First-principles data

crystal, symmetry, case, method, density of states within about 0.2 eV of the Fermi level [states/eV per atom]
GaHfCo2, "P4/mmm, #123", -, r2SCAN+SOC, 0.611
La2Ge2Se, "R-3m, #166", at 6 GPa, LDA, 0.335
GaB3As4, P-3m1, -, PBEsol, 0.281
Ga3ZnGe4, "Imm2, #44", -, PBEsol, 0.386